Computed values

Calculations on Nb2CeO6 [No. 62] with r2SCAN+U yield a density of 5.99 g/cm³ and a states at Fermi level of 0.24 per eV per atom.